## Cu<sub>6</sub>GeZn (P-6m2, No. 187)
DFT-r2SCAN results
300 K resistivity of 8-nm-wide square nanowires from r2SCAN, corrected for spin-orbit interaction where applicable: 12.3 uOhm cm
Drude relaxation time at room temperature (r2SCAN, with any spin-orbit correction): 14.0 fs
electrical resistivity due to phonon scattering at 77 K in the Ziman approximation, using r2SCAN with any correction for spin-orbit interaction: 1.16 uOhm cm
r2SCAN plasma energy including any spin-orbit correction: 7.04 eV
temperature coefficient of the phonon-limited resistivity at room temperature (r2SCAN, with any spin-orbit correction): 0.357 % per K
maximum-to-minimum directional resistivity ratio: 1.56

## ScZr7 (P-6m2), spin-orbit: if heavy
DFT-r2SCAN results
300 K resistivity of 8-nm-wide square nanowires from r2SCAN, corrected for spin-orbit interaction where applicable: 62.0 uOhm cm

## La3GaO (Pm-3m)
DFT-r2SCAN results
300 K resistivity of 8-nm-wide square nanowires from r2SCAN, corrected for spin-orbit interaction where applicable: 41.4 uOhm cm
Drude relaxation time at room temperature (r2SCAN, with any spin-orbit correction): 10.7 fs
electrical resistivity due to phonon scattering at 77 K in the Ziman approximation, using r2SCAN with any correction for spin-orbit interaction: 5.67 uOhm cm
r2SCAN plasma energy including any spin-orbit correction: 3.95 eV
temperature coefficient of the phonon-limited resistivity at room temperature (r2SCAN, with any spin-orbit correction): 0.355 % per K
ρ<sub>max</sub>/ρ<sub>min</sub> over directions (r2SCAN, SOC-corrected where applicable): 1.00

## OZn<sub>2</sub>Zr<sub>4</sub> (C2/m, No. 12)
DFT-r2SCAN results
300 K resistivity of 8-nm-wide square nanowires from r2SCAN, corrected for spin-orbit interaction where applicable: 54.6 uOhm cm
Drude relaxation time at room temperature (r2SCAN, with any spin-orbit correction): 4.4 fs
electrical resistivity due to phonon scattering at 77 K in the Ziman approximation, using r2SCAN with any correction for spin-orbit interaction: 14.38 uOhm cm
r2SCAN plasma energy including any spin-orbit correction: 3.64 eV
temperature coefficient of the phonon-limited resistivity at room temperature (r2SCAN, with any spin-orbit correction): 0.360 % per K
ρ<sub>max</sub>/ρ<sub>min</sub> over directions (r2SCAN, SOC-corrected where applicable): 3.26

## CuPd<sub>3</sub>Zr<sub>2</sub> (P4mm, No. 99)
DFT-r2SCAN results
300 K resistivity of 8-nm-wide square nanowires from r2SCAN, corrected for spin-orbit interaction where applicable: 26.8 uOhm cm
Drude relaxation time at room temperature (r2SCAN, with any spin-orbit correction): 26.9 fs
electrical resistivity due to phonon scattering at 77 K in the Ziman approximation, using r2SCAN with any correction for spin-orbit interaction: 2.02 uOhm cm
r2SCAN plasma energy including any spin-orbit correction: 4.02 eV
phonon-limited temperature coefficient of resistivity α (300 K): 0.354 % per K
ρ<sub>max</sub>/ρ<sub>min</sub> over directions (r2SCAN, SOC-corrected where applicable): 1.61

## Na<sub>2</sub>PdSr<sub>3</sub> (Cmmm, No. 65)
DFT-r2SCAN results
300 K resistivity of 8-nm-wide square nanowires from r2SCAN, corrected for spin-orbit interaction where applicable: 41.1 uOhm cm
Drude relaxation time at room temperature (r2SCAN, with any spin-orbit correction): 28.3 fs
electrical resistivity due to phonon scattering at 77 K in the Ziman approximation, using r2SCAN with any correction for spin-orbit interaction: 3.53 uOhm cm
r2SCAN plasma energy including any spin-orbit correction: 3.31 eV
temperature coefficient of the phonon-limited resistivity at room temperature (r2SCAN, with any spin-orbit correction): 0.340 % per K
maximum-to-minimum directional resistivity ratio: 1.34

## Mg<sub>8</sub>Sc (Cmcm, No. 63), spin-orbit: if heavy
DFT-r2SCAN results
300 K resistivity of 8-nm-wide square nanowires from r2SCAN, corrected for spin-orbit interaction where applicable: 31.9 uOhm cm

## Rh<sub>5</sub>Ru<sub>4</sub> (I4/mmm, No. 139)
DFT-r2SCAN results
300 K resistivity of 8-nm-wide square nanowires from r2SCAN, corrected for spin-orbit interaction where applicable: 20.2 uOhm cm
Drude relaxation time at room temperature (r2SCAN, with any spin-orbit correction): 9.4 fs
electrical resistivity due to phonon scattering at 77 K in the Ziman approximation, using r2SCAN with any correction for spin-orbit interaction: 1.57 uOhm cm
r2SCAN plasma energy including any spin-orbit correction: 6.25 eV
temperature coefficient of the phonon-limited resistivity at room temperature (r2SCAN, with any spin-orbit correction): 0.375 % per K
ρ<sub>max</sub>/ρ<sub>min</sub> over directions (r2SCAN, SOC-corrected where applicable): 1.17

## N<sub>3</sub>Sc<sub>4</sub> (R-3m, No. 166)
DFT-r2SCAN results
300 K resistivity of 8-nm-wide square nanowires from r2SCAN, corrected for spin-orbit interaction where applicable: 34.7 uOhm cm
Drude relaxation time at room temperature (r2SCAN, with any spin-orbit correction): 25.7 fs
electrical resistivity due to phonon scattering at 77 K in the Ziman approximation, using r2SCAN with any correction for spin-orbit interaction: 0.90 uOhm cm
ħω_p (r²SCAN): 2.87 eV
temperature coefficient of the phonon-limited resistivity at room temperature (r2SCAN, with any spin-orbit correction): 0.491 % per K
ρ<sub>max</sub>/ρ<sub>min</sub> over directions (r2SCAN, SOC-corrected where applicable): 6.18

## cherepanovite (AsRh)
DFT-r2SCAN results
300 K resistivity of 8-nm-wide square nanowires from r2SCAN, corrected for spin-orbit interaction where applicable: 57.6 uOhm cm
Drude relaxation time at room temperature (r2SCAN, with any spin-orbit correction): 9.0 fs
electrical resistivity due to phonon scattering at 77 K in the Ziman approximation, using r2SCAN with any correction for spin-orbit interaction: 9.06 uOhm cm
r2SCAN plasma energy including any spin-orbit correction: 3.17 eV
temperature coefficient of the phonon-limited resistivity at room temperature (r2SCAN, with any spin-orbit correction): 0.357 % per K
maximum-to-minimum directional resistivity ratio: 2.35

## H<sub>2</sub>Na<sub>2</sub>Pd (I4/mmm, No. 139)
DFT-r2SCAN results
300 K resistivity of 8-nm-wide square nanowires from r2SCAN, corrected for spin-orbit interaction where applicable: 65.1 uOhm cm
Drude transport lifetime τ<sub>tr</sub> at room temperature: 42.7 fs
electrical resistivity due to phonon scattering at 77 K in the Ziman approximation, using r2SCAN with any correction for spin-orbit interaction: 4.94 uOhm cm
ħω_p (r²SCAN): 1.70 eV
temperature coefficient of the phonon-limited resistivity at room temperature (r2SCAN, with any spin-orbit correction): 0.491 % per K
ρ<sub>max</sub>/ρ<sub>min</sub> over directions (r2SCAN, SOC-corrected where applicable): 13.68

## LiMg3Cu8 (R3m)
DFT-r2SCAN results
300 K resistivity of 8-nm-wide square nanowires from r2SCAN, corrected for spin-orbit interaction where applicable: 22.0 uOhm cm
Drude transport lifetime τ<sub>tr</sub> at room temperature: 19.1 fs
electrical resistivity due to phonon scattering at 77 K in the Ziman approximation, using r2SCAN with any correction for spin-orbit interaction: 1.21 uOhm cm
ħω_p (r²SCAN): 5.64 eV
temperature coefficient of the phonon-limited resistivity at room temperature (r2SCAN, with any spin-orbit correction): 0.367 % per K
ρ<sub>max</sub>/ρ<sub>min</sub> over directions (r2SCAN, SOC-corrected where applicable): 1.28

## BaCu<sub>3</sub>Ga<sub>2</sub> (Cmcm, No. 63)
DFT-r2SCAN results
300 K resistivity of 8-nm-wide square nanowires from r2SCAN, corrected for spin-orbit interaction where applicable: 52.3 uOhm cm
Drude relaxation time at room temperature (r2SCAN, with any spin-orbit correction): 7.8 fs
electrical resistivity due to phonon scattering at 77 K in the Ziman approximation, using r2SCAN with any correction for spin-orbit interaction: 10.41 uOhm cm
r2SCAN plasma energy including any spin-orbit correction: 3.41 eV
temperature coefficient of the phonon-limited resistivity at room temperature (r2SCAN, with any spin-orbit correction): 0.349 % per K
maximum-to-minimum directional resistivity ratio: 2.11

## BaCu (P6<sub>3</sub>/mmc, No. 194)
DFT-r2SCAN results
300 K resistivity of 8-nm-wide square nanowires from r2SCAN, corrected for spin-orbit interaction where applicable: 50.4 uOhm cm
Drude relaxation time at room temperature (r2SCAN, with any spin-orbit correction): 21.2 fs
electrical resistivity due to phonon scattering at 77 K in the Ziman approximation, using r2SCAN with any correction for spin-orbit interaction: 6.84 uOhm cm
ħω_p (r²SCAN): 2.68 eV
temperature coefficient of the phonon-limited resistivity at room temperature (r2SCAN, with any spin-orbit correction): 0.343 % per K
ρ<sub>max</sub>/ρ<sub>min</sub> over directions (r2SCAN, SOC-corrected where applicable): 1.06

## Y4AsS3 (Pm-3m), spin-orbit: if heavy
DFT-r2SCAN results
300 K resistivity of 8-nm-wide square nanowires from r2SCAN, corrected for spin-orbit interaction where applicable: 35.5 uOhm cm

## CGeNbV (P6<sub>3</sub>mc, No. 186), spin-orbit: if heavy
DFT-r2SCAN results
300 K resistivity of 8-nm-wide square nanowires from r2SCAN, corrected for spin-orbit interaction where applicable: 49.7 uOhm cm